Calculated properties

[r2SCAN+rVV10] GeSe2 glass, one CO molecule, diffusion bottleneck in a single cell, its center 2.44 Å from the closest atom of the guest-free glass, closest contact d(C–Se) = 2.56 Å (remark: not checked against measurements; a learned potential made the glass; a lower path may be missing): bottleneck energy of the easiest permeation path through the glass, relative to the permeant in vacuum = 0.79 eV, zero-point energy correction to the permeation barrier = 0.04 eV
[rev-vdW-DF2 on r2SCAN+rVV10 geometries] InGaZnO4 glass, one N2 molecule, at one cell's bottleneck, in a ring of 4 Ga, 1 In, 1 Zn and 6 O atoms, centred 1.24 Å from the nearest atom of the undisturbed glass, closest contact N to O 2.04 Å (remark: not checked against measurements; a learned potential made the glass; bonds of the glass change; a lower path may be missing): bottleneck energy of the easiest permeation path through the glass, relative to the permeant in vacuum = 4.34 eV, diffusion barrier (highest point on the lowest-barrier path through the glass, relative to the lowest-energy site) = 2.56 eV
[r2SCAN+rVV10] a-SiO_x with x = 1.5 (simulation cell: Si44O66), one He atom (remark: not checked against measurements; the glass is a bond-switching model): median activation energy of permeability for 5 model cells (peak of the lowest-barrier path across the glass, gas-phase reference) = 0.17 eV, ZPVE-corrected permeation energy barrier (top of the easiest percolation path through the glass, free gas taken as zero, median over 5 cells) = 0.21 eV, median percolation barrier for diffusion through 5 glass cells, each measured from its deepest site = 0.22 eV, diffusion barrier height ΔE‡ + ΔZPE (highest point of the easiest path through the glass minus the lowest site, median of 5 cells) = 0.24 eV
[r2SCAN on r2SCAN+rVV10 geometries] LaAlO3 glass, one Kr atom, diffusion bottleneck in a single cell, its center 1.93 Å from the closest atom of the guest-free glass, closest contact d(Kr–O) = 2.66 Å (remark: not checked against measurements; a learned potential made the glass; bonds of the glass change): bottleneck energy of the easiest permeation path through the glass, relative to the permeant in vacuum = 3.55 eV, diffusion barrier (highest point on the lowest-barrier path through the glass, relative to the lowest-energy site) = 1.94 eV